## rhombohedral yttrium orthoaluminate in R-3c, no. 167
LAK results
mh* (harmonic average over directions): 0.985 m0

## orthorhombic BWO in Aea2, no. 41, uniaxially strained by +0.8% along [001]
PBEsol results
remark: doubtful
mh* (harmonic average over directions): 3.865 m0

## orthorhombic ZrSi3O8 in Fmm2, no. 42, +1.5% isotropic strain within the (100) plane
PBEsol results
remark: doubtful
mh* (harmonic average over directions): 1.872 m0

## trigonal GaBP2 in P3m1, no. 156
LDA results
remark: doubtful: the gap is so narrow that the bands may be inverted
mh* (harmonic average over directions): 0.322 m0

## HfZr3O8 in Immm
r2SCAN results
mh* (harmonic average over directions): 1.973 m0

## monoclinic GeSi2O6 in C2, no. 5, +1% isotropic strain within the (001) plane
r2SCAN results
remark: doubtful
mh* (harmonic average over directions): 3.266 m0

## SnSiO4 in C2
PW91 results
mh* (harmonic average over directions): 2.021 m0

## tetragonal Ge2ZrTiO6 in I4mm, no. 107
LDA results
mh* (harmonic average over directions): 0.603 m0

## CsSi in I41/acd, +1.5% biaxial strain in the (100) plane
PBE results
mh* (harmonic average over directions): 1.183 m0

## monoclinic Ge2SiN4 in Pm, no. 6, uniaxially strained by -1% along [010]
LDA results
remark: doubtful
mh* (harmonic average over directions): 7.046 m0

## tetragonal SrZnPF in P4/nmm, no. 129
PBEsol results
remark: doubtful
mh* (harmonic average over directions): 0.421 m0

## HPbOCl in Pnma, +4.5% shear strain between [001] and [010]
LDA results
remark: doubtful
mh* (harmonic average over directions): 1.324 m0